Calculated properties

* Ti2In2N (R-3m), (0001) surface: r2SCAN workfunction 3.97 eV
* LaPt2Zn4 (P4_2/mnm), (301) face: r2SCAN E_surf 1.23 J m-2
* L12 Pt3In (Pm-3m), (111) face: r2SCAN E_ads of CO (r2SCAN) -2.057 eV
* CaY2S4 (Pnma): evGW0 theoretical E_gap 3.55 eV
* La12Bi3SbO28 (C2/m): r2SCANh net magnetization 0.00 μB per atom
* Co2GaGe (Fm-3m), (331) face: r2SCAN E_surf 1.36 J m-2
* In2TeS2 (I4_1md), (211) face: r2SCAN (remark: may be polar) E_surf 0.44 J m-2
* BaNi2Al3 (P6/mmm), (11-21) face, spin-restricted: r2SCAN E_surf 0.62 J m-2
* Gd4Ni3C5 (C2/m): r2SCAN net magnetization 0.00 μB per atom
* K2NiF4-type barium orthostannate, neutral O vacancy (V_O), O-rich: HSE06 E_f 4.58 eV
* Ba2PrRuO6 (C2/m): HSE06 (remark: 4f levels left out) theoretical E_gap 2.36 eV
* Ca2Ni6As5 (I4/mmm): r2SCAN average volume per atom 15.6 Å³/atom
* AlGeO3 (P-31m): HSE06 theoretical direct gap E_g^dir 5.04 eV, theoretical electronic band gap E_g with SOC included 5.04 eV
* alpha-BaCu2S2: the study of doping limits (r2SCAN, against HSE06's band edges) n-type pinning energy below the CBM 1.587 eV, E_F − E_V at the p-type doping limit -0.56 eV
* Sc6Ga2O (P-3m1): r2SCAN+rVV10 largest local moment 0.26 μ_B, magnetisation μ_0M 0.24 T, Fermi-level spin polarization magnitude 38 %, min(E_non-FM) − E_FM 11 meV per magnetic atom
* CsK2Sc(PO4)2 (P-3m1), (0001) face: r2SCAN+rVV10 χ (semilocal DFT) 0.67 eV, VBM depth below vacuum (semi-local functional) 5.46 eV